Relaxed structures from a DFT study of interstitial H near the interface of Al2O3 on Al0.25Ga0.75N(0001)

They can include metastable forms and reference structures, such as a clean host or a free molecule. Learned potentials proposed many of the starting structures, and made any amorphous part.

A periodic cell (Al71Ga56H5N75O79, net moment 1 μB), relaxed in r2SCAN:
286
Lattice="11.4785 0 0 -0.4415 11.47 0 -0.3357 -0.4538 23.5157" pbc="T T T"
N 3.507 0.872 0.001
N 5.504 3.182 0.002
N 2.517 4.018 0.129
N 11.021 4.9 0.113
N 7.84 5.487 0.06
N 0.788 10.1 0.059
N 0.467 1.671 0.216
H 9.221 2.522 0.192
N 4.71 6.3 0.204
N 6.916 8.589 0.187
N 6.452 0.082 0.32
N 1.754 7.132 0.274
N 10.032 7.851 0.324
N 3.928 9.322 0.253
N 9.107 10.938 0.318
Al 5.167 1.447 0.711
Ga 2.257 2.18 0.736
Ga 7.249 3.734 0.652
Ga 10.772 3.121 0.842
Ga 4.303 4.479 0.76
Ga 1.27 5.327 0.813
Ga 9.572 6 0.816
Ga 6.542 6.762 0.778
Ga 2.557 10.624 0.757
Ga 10.955 11.361 0.809
Al 8.178 0.627 0.857
Al 3.493 7.586 0.852
Ga 0.346 8.368 0.85
Ga 8.665 9.096 0.895
Al 5.633 9.794 0.874
N 8.242 0.691 2.734
N 5.182 1.397 2.664
N 2.183 2.178 2.712
N 7.409 3.726 2.655
N 4.328 4.497 2.724
N 6.532 6.8 2.735
N 3.407 7.568 2.739
N 2.556 10.676 2.722
N 10.591 2.999 2.775
N 1.262 5.327 2.768
N 9.622 6.021 2.77
N 0.398 8.315 2.794
N 8.728 9.102 2.813
N 5.662 9.888 2.757
N 10.955 11.385 2.753
Al 6.506 0.187 3.339
Al 3.461 0.935 3.342
Ga 8.765 2.487 3.315
Ga 5.651 3.195 3.313
Ga 7.841 5.5 3.35
Ga 0.407 1.694 3.387
Ga 2.563 3.987 3.353
Ga 10.977 4.786 3.418
Ga 4.761 6.288 3.354
Al 1.694 7.063 3.385
Ga 10.072 7.819 3.383
Ga 6.959 8.581 3.409
Ga 3.87 9.371 3.357
Ga 0.812 10.123 3.397
Ga 9.169 10.904 3.386
N 6.533 0.184 5.237
N 3.42 0.9 5.259
N 0.335 1.722 5.337
N 8.801 2.484 5.289
N 5.658 3.219 5.273
N 2.555 3.985 5.305
N 7.821 5.548 5.307
N 4.805 6.321 5.311
N 1.676 7.047 5.282
N 10.042 7.848 5.335
N 3.848 9.394 5.306
N 0.835 10.133 5.345
N 9.181 10.848 5.34
N 10.943 4.726 5.367
N 6.999 8.566 5.359
Ga 8.298 0.692 5.918
Ga 5.19 1.435 5.902
Al 10.518 2.966 5.943
Ga 7.431 3.735 5.908
Ga 4.335 4.512 5.891
Ga 9.612 6.038 5.927
Al 6.541 6.809 5.908
Ga 3.441 7.588 5.921
Ga 0.355 8.334 5.941
Al 8.743 9.095 5.93
Ga 5.644 9.874 5.915
Al 2.56 10.638 5.93
Ga -0.08 -0.08 5.968
Ga 2.118 2.198 5.957
Ga 1.24 5.266 5.965
N 4.283 4.5 7.832
N 6.544 6.812 7.796
N 8.763 9.106 7.826
N 2.576 10.613 7.829
N -0.049 -0.047 7.925
N 8.296 0.714 7.879
N 5.172 1.451 7.853
N 2.072 2.235 7.932
N 10.508 2.91 7.857
N 7.452 3.704 7.865
N 1.265 5.233 7.937
N 9.626 6.021 7.868
N 3.443 7.629 7.872
N 0.357 8.322 7.889
N 5.595 9.882 7.863
Ga 5.642 3.241 8.438
Ga 4.769 6.305 8.414
Ga 6.973 8.623 8.44
Ga 6.514 0.199 8.501
Ga 3.408 0.927 8.514
Al 0.341 1.695 8.542
Al 8.76 2.455 8.463
Al 2.586 3.976 8.485
Ga 10.916 4.726 8.505
Ga 7.849 5.527 8.468
Ga 1.689 7.061 8.512
Ga 10.066 7.801 8.51
Al 3.867 9.384 8.473
Ga 0.817 10.101 8.54
Ga 9.202 10.891 8.501
N 8.785 2.472 10.347
N 4.776 6.285 10.333
N 5.613 3.276 10.375
N 2.664 3.986 10.394
N 7.819 5.54 10.416
N 6.946 8.702 10.375
N 3.863 9.42 10.369
N 9.22 10.889 10.447
N 6.47 0.21 10.464
N 3.377 0.895 10.484
N 0.311 1.688 10.493
N 10.884 4.702 10.478
N 1.701 7.036 10.485
N 10.069 7.766 10.456
N 0.857 10.051 10.505
Ga 7.414 3.72 10.918
Ga 1.243 5.206 10.891
Ga 5.133 1.52 11.03
Al 10.466 2.935 11.046
Al 4.393 4.569 10.986
Ga 6.511 6.869 10.958
Ga 3.503 7.603 10.976
Ga 8.754 9.113 11.002
Al 5.604 9.912 10.99
Ga 8.288 0.69 11.066
Ga 2.092 2.235 11.066
Ga 0.347 8.263 11.149
Al 2.56 10.604 11.112
Ga -0.054 -0.178 11.185
Ga 9.548 6.014 11.172
H 8.321 0.697 12.6
O 4.751 4.772 12.745
O 1.17 4.997 12.721
O 6.601 7.342 12.725
O 5.343 9.905 12.729
O 4.738 2.033 12.848
O 7.343 3.369 12.751
O 3.874 7.478 12.78
O 9.069 8.963 12.824
O 10.412 2.979 12.871
O 2.594 10.785 12.907
O 1.873 2.43 12.987
O 9.007 6.109 13.003
O 0.237 7.88 13.05
O -0.245 10.731 12.989
Al 5.694 3.397 13.623
Al 8.159 7.647 13.557
Al 8.766 2.85 13.746
Al 0.518 3.57 13.67
Al 5.324 8.288 13.696
Al 3.988 6.03 13.805
Al 0.84 6.378 13.785
Al 4.171 10.732 13.827
Al 10.575 9.194 13.949
Al 3.321 2.177 13.985
Al 1.142 11.163 14.185
O 8.686 1.283 14.624
O -0.362 5.351 14.594
O 2.406 6.172 14.659
O 5.542 0.403 14.812
O 4.143 3.557 14.835
Al 9.334 5.702 14.79
O 6.964 8.563 14.753
O 5.103 6.774 14.918
O 4.242 9.305 14.862
O 3.091 0.697 14.99
O 9.603 7.6 14.982
O 0.433 0.808 15.055
O 6.682 2.917 15.085
O 9.029 3.951 15.053
O 0.749 9.657 15.121
O 9.47 10.193 15.119
Al 10.163 0.445 15.255
Al 7.038 1.092 15.436
O 0.863 3.358 15.403
O 7.523 5.853 15.513
Al 7.994 9.55 15.847
Al 6.509 7.235 16.009
Al 7.494 4.143 16.176
Al 4.501 0.758 16.347
Al -0.121 4.744 16.329
Al 2.351 6.353 16.429
O 7.255 11.017 16.413
Al 0.544 1.932 16.547
Al 4.346 3.869 16.583
Al 4.025 9.034 16.553
O 2.512 8.103 16.732
O 10.305 1.27 16.784
O 9.74 5.694 16.814
Al 0.989 9.118 16.771
O 0.732 6.146 16.879
Al 9.647 7.477 16.898
O 6.133 1.35 17.035
O 7.984 8.169 16.976
O 3.794 2.271 17.105
O 5.926 4.436 17.221
O 5.31 7.958 17.218
O 3.264 5.116 17.29
O 10.805 8.781 17.292
O 3.942 10.667 17.291
O -0.231 3.409 17.541
O 8.474 3.707 17.662
Al 7.139 0.3 17.935
Al 9.598 2.39 17.938
O 1.507 1.326 17.988
O 1.563 9.807 18.361
Al 9.06 5.255 18.549
O 8.469 1.117 18.645
Al 3.185 2.238 18.765
O 9.717 7.128 18.857
Al 5.057 7.599 18.939
Al 5.861 4.57 19.041
Al 10.264 9.196 18.969
Al 1.511 -0.089 19.099
O 5.887 10.706 19.086
O 2.045 3.603 19.19
Al 2.928 5.198 19.243
O 8.668 10.019 19.188
Al 4.068 10.58 19.211
O -0.642 10.916 19.168
Al 0.24 3.373 19.336
O 4.633 5.947 19.306
O 3.732 8.741 19.259
O 1.68 6.555 19.36
Al 9.835 0.382 19.533
O 3.382 0.538 19.461
O 10.54 2.057 19.469
O 4.659 3.284 19.482
O 10.611 4.843 19.492
Al 1.938 8.36 19.523
O 7.509 5.131 19.567
Al -0.191 6.572 19.689
Al 7.097 9.606 19.717
O 6.488 8.012 19.804
O 0.111 8.428 19.95
O 1.566 -0.346 21.012
O 6.583 2.026 20.96
O 9.233 0.525 21.243
O 0.509 3.519 21.221
O 3.022 5.034 21.18
O 3.966 10.534 21.183
Al 5.132 2.88 21.345
O 2.036 8.588 21.345
O 3.344 2.209 21.411
O 5.766 4.684 21.407
O 10.79 6.286 21.446
Al 3.164 0.38 21.537
O 8.887 3.732 21.482
Al 7.566 5.046 21.503
O 7.218 9.678 21.492
Al 8.173 2.002 21.582
O 8.001 6.841 21.604
O 4.808 7.567 21.598
O 10.002 9.203 21.611
Al 0.459 9.518 21.624
Al 10.559 4.456 21.719
Al 2.196 3.562 21.763
Al 4.446 5.822 21.848
Al 6.609 7.993 21.752
Al 3.655 8.928 21.904
Al 9.612 7.461 22.011
Al 8.729 10.406 22.014
H 0.08 1.241 22.711
H 6.16 -0.386 22.811
H 1.382 6.691 22.769
N 7.902 1.774 23.434

A periodic cell (Al71Ga56H5N75O79, net moment 1 μB), relaxed in r2SCAN:
286
Lattice="11.4785 0 0 -0.4415 11.47 0 -0.3357 -0.4538 23.5157" pbc="T T T"
N 3.484 0.899 0.017
N 5.578 3.205 0.046
N 8.766 2.326 0.131
N 2.553 4 0.125
N 11.014 4.753 0.101
H 7.431 5.865 0.085
N 0.783 10.095 0.06
N 0.366 1.67 0.196
N 4.578 6.337 0.22
N 6.862 8.709 0.194
N 6.516 0.217 0.319
N 1.667 7.098 0.283
N 10.005 7.828 0.322
N 3.913 9.355 0.267
N 9.112 10.891 0.33
Al 5.153 1.492 0.733
Ga 2.178 2.188 0.726
Ga 10.489 2.985 0.743
Ga 7.384 3.614 0.66
Ga 4.327 4.494 0.789
Ga 1.247 5.249 0.808
Ga 9.659 5.962 0.793
Ga 2.534 10.648 0.763
Ga 10.943 11.338 0.808
Al 8.287 0.69 0.878
Ga 6.288 7.001 0.924
Al 3.389 7.619 0.857
Ga 0.305 8.37 0.856
Ga 8.631 9.079 0.91
Al 5.613 9.92 0.872
N 5.147 1.422 2.678
N 2.133 2.185 2.703
N 10.499 2.978 2.7
N 7.382 3.746 2.66
N 4.293 4.518 2.746
N 9.583 6.02 2.743
N 3.345 7.591 2.748
N 2.521 10.691 2.727
N 8.22 0.694 2.76
N 1.218 5.317 2.763
N 6.437 6.873 2.844
N 0.352 8.323 2.797
N 8.69 9.103 2.828
N 5.621 9.935 2.76
N 10.926 11.384 2.752
Al 6.478 0.217 3.35
Al 3.421 0.951 3.343
Ga 8.718 2.491 3.348
Ga 5.621 3.221 3.319
Ga 7.787 5.536 3.326
Ga 0.347 1.709 3.355
Ga 2.525 3.988 3.352
Ga 10.926 4.753 3.379
Ga 4.677 6.309 3.405
Al 1.639 7.063 3.385
Ga 10.031 7.816 3.384
Ga 3.835 9.39 3.361
Ga 0.781 10.129 3.403
Ga 9.144 10.904 3.397
Ga 6.917 8.645 3.456
N 6.502 0.2 5.249
N 3.387 0.911 5.26
N 0.294 1.734 5.314
N 8.765 2.492 5.309
N 5.628 3.233 5.279
N 2.522 3.988 5.304
N 10.905 4.718 5.338
N 7.785 5.563 5.293
N 4.755 6.33 5.348
N 1.636 7.05 5.282
N 10.008 7.85 5.335
N 3.817 9.404 5.312
N 0.805 10.139 5.349
N 6.967 8.595 5.393
N 9.154 10.853 5.35
Ga 8.268 0.696 5.928
Ga 5.158 1.449 5.906
Ga 2.078 2.203 5.949
Al 10.486 2.97 5.946
Ga 7.399 3.753 5.912
Ga 4.297 4.515 5.903
Ga 9.579 6.036 5.916
Al 6.506 6.824 5.907
Ga 3.396 7.601 5.935
Ga 0.32 8.339 5.941
Al 8.718 9.104 5.945
Ga 5.606 9.894 5.934
Al 2.53 10.648 5.933
Ga 11.37 -0.069 5.965
Ga 1.2 5.267 5.954
N 4.258 4.502 7.84
N 6.521 6.817 7.798
N 8.744 9.109 7.837
N 2.553 10.617 7.832
N -0.071 -0.041 7.922
N 8.274 0.716 7.887
N 5.149 1.457 7.856
N 2.045 2.236 7.926
N 10.487 2.913 7.857
N 7.429 3.71 7.867
N 1.239 5.234 7.929
N 9.604 6.021 7.86
N 3.416 7.636 7.883
N 0.333 8.325 7.889
N 5.569 9.889 7.878
Ga 5.62 3.245 8.442
Ga 4.746 6.309 8.415
Ga 6.95 8.627 8.443
Ga 6.492 0.205 8.508
Ga 3.385 0.932 8.514
Al 0.32 1.697 8.543
Al 8.739 2.459 8.462
Al 2.561 3.977 8.481
Ga 10.894 4.728 8.503
Ga 7.827 5.533 8.468
Ga 1.664 7.062 8.512
Ga 10.045 7.8 8.51
Al 3.842 9.39 8.482
Ga 0.794 10.104 8.539
Ga 9.183 10.895 8.508
N 8.773 2.473 10.345
N 4.761 6.284 10.335
N 5.6 3.274 10.378
N 2.649 3.983 10.388
N 7.807 5.541 10.416
N 6.931 8.702 10.378
N 3.849 9.42 10.376
N 6.456 0.211 10.468
N 3.363 0.894 10.483
N 0.299 1.685 10.492
N 10.871 4.701 10.475
N 1.687 7.034 10.484
N 10.056 7.763 10.455
N 0.844 10.05 10.503
N 9.207 10.889 10.454
Ga 7.402 3.721 10.918
Ga 1.231 5.204 10.885
Ga 5.12 1.517 11.03
Al 10.456 2.933 11.042
Al 4.38 4.566 10.985
Ga 6.497 6.868 10.959
Ga 3.49 7.603 10.977
Ga 8.74 9.11 11.005
Al 5.591 9.912 10.994
Ga 8.274 0.693 11.066
Ga 2.08 2.233 11.064
Ga 0.334 8.261 11.146
Al 2.547 10.603 11.114
Ga -0.066 -0.181 11.189
Ga 9.537 6.011 11.17
H 8.307 0.709 12.6
O 7.342 3.363 12.749
O 4.748 4.759 12.744
O 1.177 4.986 12.712
O 6.603 7.336 12.727
O 5.343 9.906 12.734
O 3.88 7.477 12.779
O 9.069 8.952 12.825
O 4.742 2.013 12.852
O 10.415 2.969 12.866
O 2.593 10.779 12.909
O 1.879 2.418 12.982
O 9.011 6.098 13.003
O 0.239 7.868 13.046
O -0.243 10.714 12.989
Al 5.699 3.379 13.624
Al 8.163 7.633 13.556
Al 8.769 2.832 13.739
Al 0.524 3.56 13.662
Al 5.33 8.289 13.698
Al 4 6.028 13.797
Al 0.85 6.367 13.778
Al 4.172 10.735 13.838
Al 10.58 9.176 13.948
Al 3.323 2.161 13.986
Al 1.151 11.142 14.181
O 8.704 1.266 14.623
O -0.346 5.332 14.586
O 2.417 6.164 14.648
O 5.564 0.389 14.824
O 4.153 3.536 14.834
Al 9.351 5.687 14.786
O 6.976 8.551 14.756
O 5.112 6.764 14.918
O 4.251 9.3 14.867
O 3.117 0.68 14.994
O 0.454 0.794 15.043
O 9.04 3.937 15.039
O 9.62 7.586 14.979
O 6.698 2.896 15.081
O 0.766 9.64 15.12
O 9.489 10.176 15.12
Al 10.184 0.429 15.25
Al 7.063 1.074 15.443
O 0.892 3.34 15.389
O 7.54 5.838 15.514
Al 8.016 9.531 15.849
Al 6.524 7.219 16.007
Al 7.52 4.121 16.167
Al -0.085 4.723 16.319
Al 4.534 0.747 16.359
Al 2.374 6.346 16.417
O 7.284 10.998 16.418
Al 0.576 1.908 16.541
Al 4.363 3.86 16.572
Al 4.046 9.025 16.558
O 2.533 8.093 16.732
O 10.33 1.251 16.777
O 9.77 5.675 16.797
Al 1.01 9.106 16.772
O 0.759 6.13 16.872
Al 9.667 7.458 16.895
O 6.173 1.33 17.048
O 8.005 8.149 16.976
O 3.842 2.264 17.128
O 5.949 4.413 17.206
O 5.329 7.943 17.219
O 3.291 5.113 17.28
O 10.828 8.759 17.292
O 3.971 10.655 17.303
O -0.183 3.384 17.527
O 8.518 3.678 17.646
Al 7.183 0.278 17.944
Al 9.638 2.36 17.947
O 1.535 1.298 17.972
O 1.59 9.793 18.363
Al 9.124 5.221 18.523
O 8.507 1.097 18.663
Al 3.305 2.227 18.812
O 9.739 7.097 18.853
Al 5.08 7.572 18.939
Al 5.905 4.539 19.016
Al 10.288 9.177 18.967
Al 1.536 -0.096 19.093
O 5.919 10.691 19.099
O 2.139 3.58 19.183
Al 2.95 5.211 19.24
O 8.693 9.995 19.184
Al 4.101 10.56 19.221
O -0.612 10.886 19.177
Al 0.314 3.341 19.312
O 4.674 5.905 19.286
O 3.758 8.721 19.267
O 10.697 4.832 19.444
O 1.711 6.55 19.36
O 3.418 0.52 19.472
O 10.612 2.021 19.455
O 4.826 3.185 19.528
O 7.555 5.093 19.533
Al 1.96 8.354 19.527
Al 9.875 0.363 19.551
Al -0.163 6.553 19.684
Al 7.125 9.574 19.718
O 6.506 7.983 19.807
O 0.132 8.404 19.947
O 1.592 -0.353 21.016
O 6.739 2.01 21.238
O 0.59 3.504 21.195
O 3.079 5.019 21.166
O 3.99 10.524 21.2
O 9.322 0.482 21.276
O 9.039 3.657 21.32
O 2.049 8.579 21.349
O 3.431 2.199 21.424
Al 5.247 2.866 21.42
Al 7.664 4.951 21.401
O 10.796 6.246 21.444
Al 3.189 0.375 21.547
O 5.825 4.689 21.453
O 7.252 9.643 21.487
O 7.988 6.79 21.63
O 4.815 7.555 21.608
O 10.021 9.156 21.613
Al 0.47 9.505 21.621
Al 8.377 1.996 21.743
Al 10.63 4.414 21.704
Al 2.268 3.547 21.759
Al 6.612 7.968 21.766
Al 4.481 5.811 21.88
Al 3.666 8.919 21.915
Al 9.606 7.419 22.005
Al 8.756 10.361 22.026
H 0.026 1.191 22.69
H 6.208 -0.267 22.808
H 1.311 6.663 22.777
N 7.839 4.715 23.357

A periodic cell (Al71Ga56H5N75O79, net moment 1 μB), relaxed in r2SCAN:
286
Lattice="11.4785 0 0 -0.4415 11.47 0 -0.3357 -0.4538 23.5157" pbc="T T T"
N 3.485 0.898 0.009
N 5.575 3.2 0.034
N 8.701 2.425 0.149
N 2.52 4.01 0.115
N 10.918 4.81 0.126
N 0.791 10.103 0.06
N 0.34 1.699 0.199
N 4.706 6.302 0.229
N 6.912 8.596 0.199
N 6.527 0.179 0.314
N 1.718 7.089 0.277
N 10.023 7.851 0.336
N 3.94 9.335 0.256
N 9.104 10.934 0.334
N 7.812 5.522 0.479
Al 5.158 1.471 0.731
Ga 2.17 2.187 0.729
Ga 10.463 3.013 0.773
Ga 7.311 3.661 0.8
Ga 4.306 4.47 0.79
Ga 1.214 5.259 0.814
Ga 2.555 10.637 0.766
Ga 10.95 11.353 0.817
Al 8.275 0.728 0.888
Ga 9.64 6.04 0.932
Ga 6.45 6.85 0.929
Al 3.461 7.586 0.858
Ga 0.348 8.373 0.863
Ga 8.658 9.111 0.926
Al 5.651 9.858 0.869
N 5.159 1.405 2.674
N 2.142 2.177 2.703
N 10.5 2.98 2.719
N 4.304 4.5 2.743
N 3.379 7.569 2.742
N 2.541 10.679 2.724
N 8.228 0.695 2.764
N 7.38 3.721 2.758
N 1.226 5.312 2.763
N 9.615 6.03 2.846
N 6.49 6.829 2.837
N 0.379 8.318 2.801
N 8.711 9.1 2.836
N 5.649 9.906 2.753
N 10.937 11.381 2.756
Al 3.432 0.94 3.344
Al 6.49 0.197 3.352
Ga 0.357 1.705 3.367
Ga 8.73 2.473 3.396
Ga 5.612 3.196 3.363
Ga 2.534 3.982 3.359
Ga 10.951 4.745 3.424
Ga 7.817 5.512 3.41
Ga 4.714 6.291 3.405
Al 1.666 7.054 3.39
Ga 10.064 7.833 3.432
Ga 3.856 9.375 3.362
Ga 0.799 10.127 3.408
Ga 9.154 10.905 3.41
Ga 6.94 8.615 3.458
N 6.514 0.186 5.25
N 3.399 0.9 5.26
N 0.305 1.726 5.323
N 8.781 2.478 5.343
N 5.633 3.218 5.309
N 2.536 3.982 5.309
N 4.779 6.32 5.348
N 1.654 7.041 5.285
N 3.833 9.393 5.31
N 10.924 4.707 5.372
N 7.802 5.551 5.35
N 10.027 7.852 5.369
N 6.983 8.577 5.395
N 0.82 10.133 5.352
N 9.164 10.844 5.359
Ga 8.278 0.682 5.946
Ga 5.167 1.43 5.92
Ga 7.408 3.735 5.941
Ga 4.307 4.51 5.916
Ga 9.602 6.032 5.945
Al 6.519 6.816 5.935
Ga 3.415 7.591 5.938
Ga 5.621 9.88 5.938
Al 2.544 10.638 5.934
Ga 11.383 -0.077 5.973
Ga 2.092 2.195 5.954
Al 10.502 2.959 5.971
Ga 1.22 5.261 5.971
Ga 0.345 8.336 5.958
Al 8.729 9.098 5.962
N 6.529 6.813 7.818
N 2.564 10.608 7.833
N -0.06 -0.049 7.93
N 8.283 0.708 7.901
N 5.159 1.445 7.868
N 2.056 2.229 7.932
N 10.498 2.905 7.876
N 7.438 3.701 7.891
N 4.267 4.498 7.851
N 1.253 5.229 7.944
N 9.618 6.016 7.884
N 3.428 7.63 7.887
N 0.348 8.32 7.903
N 8.751 9.105 7.852
N 5.58 9.881 7.882
Ga 5.626 3.236 8.448
Ga 4.754 6.303 8.425
Ga 6.503 0.194 8.517
Ga 3.392 0.921 8.515
Al 0.331 1.689 8.549
Al 8.75 2.449 8.473
Al 2.572 3.969 8.488
Ga 10.909 4.721 8.517
Ga 7.838 5.528 8.478
Ga 1.677 7.056 8.521
Ga 10.057 7.798 8.52
Ga 6.959 8.623 8.456
Al 3.853 9.383 8.484
Ga 0.806 10.099 8.546
Ga 9.194 10.891 8.517
N 4.767 6.279 10.344
N 8.783 2.467 10.354
N 5.605 3.267 10.384
N 2.659 3.974 10.395
N 7.814 5.538 10.426
N 6.938 8.697 10.39
N 3.857 9.416 10.38
N 6.469 0.203 10.479
N 3.37 0.884 10.484
N 0.306 1.678 10.495
N 10.882 4.696 10.491
N 1.696 7.029 10.495
N 10.063 7.763 10.465
N 0.851 10.047 10.512
N 9.215 10.887 10.464
Ga 7.409 3.716 10.909
Ga 1.243 5.197 10.887
Ga 5.126 1.506 11.019
Al 10.466 2.927 11.042
Al 4.386 4.561 10.984
Ga 6.503 6.862 10.962
Ga 3.495 7.599 10.979
Ga 8.748 9.109 11.004
Al 5.598 9.907 10.997
Ga 8.284 0.69 11.072
Ga 2.086 2.223 11.056
Ga 0.342 8.258 11.148
Al 2.554 10.598 11.114
Ga -0.058 -0.183 11.193
Ga 9.546 6.009 11.169
H 8.328 0.729 12.608
O 7.342 3.352 12.739
O 4.758 4.758 12.746
O 1.208 4.979 12.719
O 6.594 7.328 12.734
O 5.343 9.899 12.738
O 4.742 1.992 12.843
O 3.876 7.475 12.785
O 9.062 8.963 12.829
O 10.427 2.957 12.868
O 2.593 10.779 12.911
O 1.868 2.397 12.98
O 9.01 6.111 13.003
O -0.247 10.718 13.002
O 0.243 7.871 13.053
Al 8.155 7.64 13.547
Al 5.693 3.364 13.594
Al 8.774 2.818 13.714
Al 0.535 3.554 13.655
Al 5.322 8.285 13.695
Al 4.002 6.024 13.796
Al 0.862 6.368 13.766
Al 4.17 10.727 13.832
Al 10.573 9.175 13.944
Al 3.318 2.132 13.959
Al 1.15 11.141 14.18
O 8.707 1.273 14.644
O -0.336 5.331 14.57
O 2.42 6.169 14.658
O 5.556 0.379 14.824
O 4.115 3.518 14.798
Al 9.36 5.694 14.765
O 6.969 8.557 14.752
O 5.105 6.765 14.928
O 4.242 9.296 14.868
O 3.111 0.673 14.997
O 9.019 3.947 14.999
O 9.631 7.604 14.969
O 0.461 0.796 15.062
O 6.677 2.878 15.053
O 0.774 9.645 15.125
O 9.486 10.185 15.125
Al 10.19 0.435 15.255
Al 7.052 1.075 15.435
O 0.892 3.344 15.395
O 7.541 5.852 15.519
Al 8.003 9.547 15.836
Al 6.521 7.231 16.002
Al 7.496 4.119 16.102
Al 4.519 0.745 16.349
Al -0.066 4.73 16.297
Al 2.367 6.36 16.421
O 7.264 11.004 16.417
Al 0.573 1.92 16.548
Al 4.286 3.844 16.517
Al 4.044 9.031 16.557
O 9.786 5.697 16.734
O 10.34 1.252 16.791
O 2.53 8.102 16.755
Al 1.012 9.126 16.773
O 0.752 6.141 16.879
Al 9.674 7.493 16.862
O 6.15 1.339 17.044
O 8.007 8.169 16.966
O 3.803 2.259 17.118
O 5.885 4.397 17.092
O 5.333 7.958 17.224
O 3.252 5.095 17.283
O 10.824 8.795 17.289
O 3.958 10.659 17.306
O -0.199 3.407 17.532
O 8.505 3.683 17.584
Al 7.156 0.282 17.937
Al 9.614 2.369 17.926
O 1.522 1.335 18.011
Al 9.137 5.251 18.384
O 1.572 9.815 18.373
O 8.483 1.109 18.643
Al 3.228 2.227 18.788
O 9.724 7.098 18.803
Al 5.808 4.55 18.85
Al 5.074 7.593 18.94
Al 10.283 9.23 18.953
Al 1.523 -0.081 19.116
O 5.906 10.691 19.1
O 2.091 3.598 19.223
Al 2.924 5.219 19.247
O 8.681 10.018 19.211
Al 4.083 10.57 19.222
O -0.637 10.942 19.186
Al 0.258 3.383 19.33
O 7.469 5.197 19.261
O 4.652 5.922 19.252
O 3.744 8.727 19.272
O 10.614 4.851 19.441
O 1.682 6.554 19.371
O 3.405 0.534 19.474
O 10.536 2.083 19.485
O 4.781 3.235 19.504
Al 1.94 8.363 19.527
Al 9.835 0.404 19.572
Al -0.199 6.576 19.667
Al 7.113 9.585 19.729
O 6.508 7.983 19.82
O 0.102 8.426 19.937
O 1.581 -0.341 21.02
Al 7.61 5.093 20.987
O 6.697 2.011 21.166
O 0.523 3.578 21.216
O 3.103 5.024 21.174
O 3.978 10.529 21.192
O 9.258 0.536 21.294
O 2.033 8.588 21.344
O 3.409 2.219 21.417
Al 5.223 2.88 21.392
O 8.849 3.859 21.437
O 5.905 4.736 21.447
O 10.784 6.288 21.432
O 7.241 9.642 21.503
Al 3.183 0.387 21.552
O 7.988 6.744 21.617
O 4.812 7.555 21.598
O 10.001 9.18 21.625
Al 0.462 9.521 21.634
Al 2.231 3.566 21.749
Al 10.562 4.49 21.741
Al 8.291 2.054 21.773
Al 6.604 7.973 21.777
Al 4.502 5.813 21.886
Al 3.655 8.924 21.908
Al 9.609 7.446 22.029
Al 8.739 10.396 22.034
H -0.004 1.221 22.692
H 6.213 -0.296 22.804
H 1.353 6.662 22.771
H 7.443 5.156 22.998
